Computed values

Q: What does B3LYP-D4/C-PCM with 12 explicit outer waters give for the aqueous [CoBr(H₂O)₅]²⁺ ion (geometry: octahedral, multiplicity: 1) (remark: a species may have a lower form)?
A: The mean bond length from Co to Br is 2.418 Å, the mean bond length from Co to water is 1.933 Å, the number of hydrogen bonds donated to the outer waters is 10 and the number of hydrogen bonds accepted from the outer waters is 1.